First-principles data

Formula & Symmetry & System & Functional & Remark & Result \\
\hline
ZnInAlO4 & R3m & - & r2SCAN+D3(BJ) & - & calculated electronic band gap 2.44 eV \\
GaAl5As5P & Pm & - & PET-OMAD-S (machine-learned potential) & - & heat of formation -0.43 eV/atom \\
Ge4Se3S & - & 2D sheet & PBE & doubtful: it includes the strain energy of another functional's geometry & ΔE_mix vs. isostructural 2D GeSe and 2D GeS 2.253 meV/atom \\
HfSnSSe3 & P3m1 & neutral missing Se atom (v_Se) (site 3 of 3), supercell size: 24 atoms & r2SCAN+D3(BJ) & - & average outward relaxation of the first-neighbor shell around the defect 0.064 angstrom; largest atomic shift in the host crystal 0.064 angstrom \\
Ag3AsSe4 & I-42m & - & r2SCAN & - & lattice parameter a 6.009 angstrom; unit cell dimension c 11.57 angstrom \\
Si3GeSn2 & P1 & neutral antisite Sn on the Si sublattice (Sn_Si) (site 4 of 6), supercell size: 24 atoms & HSE06 & - & calculated largest energy gap near the Fermi level 0.412 eV; calculated occupied-unoccupied gap 0.412 eV \\
Pt4RuIrNi2Si8 & Cm & - & PBEsol & - & heat of formation -0.71 eV/atom \\
Bi2SbTe3 & P3m1 & neutral missing Te atom (v_Te) (site 3 of 6), pure-element reservoirs, 36-atom supercell & PET-OMat-S+D3(BJ) (machine-learned potential) & - & formation energy 1.55 eV \\